Simulation summary

With r²SCAN+rVV10, we obtain for Cs2RbO (P-3m1) an E$_{form}$ of -0.80 eV/atom. With r²SCAN, we obtain for Ho$_{5}$YN$_{4}$ (P$\bar{3}$m1) a bulk modulus of 106 GPa. Calculations on Be4SeS3 (P-43m) with HSE yield an E$_{form}$ of -1.12 eV/atom. Calculations on SrNd3Te4 (Pm-3m) with r²SCAN yield a G-modulus of 26 GPa and an E of 68 GPa. Calculations on the (100) surface of CdSb2O4 (P42/mbc) with r²SCAN yield a surface formation energy of 0.41 J/m2. With strained cells' levels (r²SCAN, without spin-orbit coupling), we obtain for AuInSiTe$_{4}$ (C2) an electron deformation potential of 1.8 eV. With r²SCAN, we obtain for ZnO (P4$_{2}$/mnm) a volumetric mass density of 5.47 g/cm3, an energy relative to competing phases of 33 meV/atom and a crystal binding energy relative to isolated atoms of 3.76 eV/atom. Experimentally, ZnO (P63mc) has a density of 5.6 g/cm³ (pigment). Experimentally, ZnO (hexagonal, P63mc) has a cohesive energy of 724 kJ/mol (atomization energy at 0 K). With r²SCAN+U, we obtain for WMoO$_{4}$ (I4$_{1}$md) a volumetric mass density of 8.10 g/cm3 and an energy relative to competing phases of 34 meV/atom. With r²SCAN, from the optical spectrum, we obtain for MnSc$_{4}$Zr$_{3}$N$_{8}$ (R$\bar{3}$m) (wavelength: 633, thickness: 10) a plasma frequency of the conduction electrons of 4.36 eV. Calculations on BaCaMgCd6P6 (P312) with r²SCAN, averaged at 300 K, over all directions yield a ⟨m$_{h}$*⟩ of 0.45 mₑ. Calculations on CaCuPt$_{2}$O$_{6}$ (Cmmm) (temperature: 300) with Boltzmann equation in the hybrid HSE06 (remark: without scattering by spins) yield an average lattice thermal conductivity at room temperature from the Boltzmann transport equation (HSE06) of 45.96 W m-1 K-1, a lowest directional lattice thermal conductivity at room temperature from the Boltzmann transport equation with HSE06 of 29.14 W m-1 K-1 and a κ$_{L}$ anisotropy (max/min) at room temperature from the HSE06 phonon BTE of 2.43. With r²SCAN+rVV10, we obtain for Al$_{9}$Sb$_{5}$Te$_{6}$ (Pmm2) a magnetic moment of 0.00 μ_B/atom. Calculations on Ti$_{2}$ZnO (P6$_{3}$/mmc) with r²SCAN+rVV10 yield an E$_{form}$ of -1.46 eV/atom. Calculations on KSb2Se4 (P-1) with strained cells' stresses (r²SCAN+rVV10) yield a longitudinal elastic constant supplied to AMSET of 33 GPa. Calculations on LiNbO$_{2}$ (R3m) with r²SCAN+rVV10 yield a G-modulus of 90 GPa and an E of 229 GPa. With r²SCAN+rVV10, we obtain for PbSe (I41/amd) a theoretical electronic band gap of 0.92 eV. Experiment gives PbSe (rocksalt, Fm-3m) a band gap of 0.26 eV (direct).